Simulation summary

At the PBEsol level, orthorhombic Cd1 S1 Se1 Zn1 in I2_12_12_1 shows a formation energy from the elements of -0.62 eV/atom.
According to PET-OMat-S (machine-learned potential), rhombohedral Co3 Ge1 Ru1 Si3 in R3 has a formation energy from the elements of -0.49 eV/atom.
At the AM05 level, tetragonal Hf1 Se5 W1 in I4mm shows a formation energy from the elements of -0.13 eV/atom.
According to PBE, trigonal C1 Hf1 N2 Zr2 in P3m1 has a formation energy from the elements of -1.52 eV/atom.
At the PET-MAD-S 1.6 (machine-learned potential) level, trigonal ordered W0.5Mo0.5N in P3m1 shows a formation energy from the elements of -0.43 eV/atom.
At the PBE level, rhombohedral ordered Sc0.8Ga0.2N in R-3m shows a formation energy from the elements of -1.52 eV/atom.
At the r2SCAN+rVV10 level, tetragonal ordered Cd0.5Hg0.5I2 in P-4m2 shows a formation energy from the elements of -0.76 eV/atom.
According to PET-OMat-S (machine-learned potential), LaScIr4 in F-43m has a formation energy from the elements of -0.68 eV/atom.
According to rev-vdW-DF2, monoclinic Mo1 Re1 Te4 in Cm has a formation energy from the elements of -0.04 eV/atom.
According to PBE, rhombohedral ordered CdSe0.5Te0.5 in R-3m has a formation energy from the elements of -0.38 eV/atom.
At the r2SCAN level, GeScSbTe4 in R3m (remark: doubtful: it includes the strain energy of another functional's geometry) shows a formation energy from the elements of -0.32 eV/atom.
According to PBE+D3(BJ), PbZnNCl in P3m1 has a formation energy from the elements of -0.20 eV/atom.
At the r2SCAN level, tetragonal PZT 50/50 (Pb2ZrTiO6) in P4mm shows a formation energy from the elements of -2.63 eV/atom.
At the PET-OMAD-S (machine-learned potential) level, YInAlN3 in I4mm shows a formation energy from the elements of -0.83 eV/atom.
According to LDA, tetragonal Ag1 Na1 Te1 in P4/nmm has a formation energy from the elements of -0.52 eV/atom.
At the PBE level, orthorhombic O3 S3 W2 in Cmm2 (remark: doubtful: it includes the strain energy of another functional's geometry) shows a formation energy from the elements of -1.13 eV/atom.
At the AM05 level, defect chalcopyrite HgIn2Te4 in I-4 (remark: doubtful: it includes the strain energy of another functional's geometry) shows a formation energy from the elements of -0.27 eV/atom.
According to PBEsol, CdP2 in I4122 has a formation energy from the elements of -0.11 eV/atom.
According to RPBE, rhombohedral Cu4 La1 Pd1 in R3m (remark: doubtful: it includes the strain energy of another functional's geometry) has a formation energy from the elements of -0.22 eV/atom.
At the PET-MAD-S 1.6+D3(BJ) (machine-learned potential) level, monoclinic Ga1 In5 P2 Sb4 in Cm shows a formation energy from the elements of -0.22 eV/atom.
At the PET-OMAD-S (machine-learned potential) level, trigonal C6 Mo1 Nb3 Ta2 in P3m1 shows a formation energy from the elements of -0.53 eV/atom.
According to PET-MAD-S 1.6 (machine-learned potential), MgN2 in I4/mmm has a formation energy from the elements of 0.01 eV/atom.
According to PBE, orthorhombic B8 Re3 W1 in Imm2 (remark: doubtful: it includes the strain energy of another functional's geometry) has a formation energy from the elements of -0.39 eV/atom.
At the PBE level, cubic Bi1 O6 Pb2 Sc1 in Fm-3m shows a formation energy from the elements of -1.55 eV/atom.
At the r2SCAN level, orthorhombic Mo1 S8 Sn2 Ta1 in Pmm2 (remark: doubtful: it includes the strain energy of another functional's geometry) shows a formation energy from the elements of -0.49 eV/atom.
According to optB86b-vdW, rhombohedral Al2 Ba1 O6 Ti1 in R32 (remark: doubtful: it includes the strain energy of another functional's geometry) has a formation energy from the elements of -2.93 eV/atom.
At the r2SCAN level, rhombohedral Mg6 O12 S1 Te1 in R-3 shows a formation energy from the elements of -2.30 eV/atom.
At the r2SCAN+rVV10 level, KScHf2O6 in Amm2 (remark: doubtful: it includes the strain energy of another functional's geometry) shows a formation energy from the elements of -3.40 eV/atom.
At the SevenNet-l3i5 (machine-learned potential) level, orthorhombic O6 Pb2 Ru1 Zr1 in Pmm2 shows a formation energy from the elements of -1.64 eV/atom.
At the PBE level, trigonal Al1 B1 N3 Sc1 in P-3m1 shows a formation energy from the elements of -0.63 eV/atom.
At the PBE level, A15 Ti3Sb shows a formation energy from the elements of -0.38 eV/atom.
At the SevenNet-l3i5 (machine-learned potential) level, trigonal Al2 Ge2 La1 in P-3m1 shows a formation energy from the elements of -0.48 eV/atom.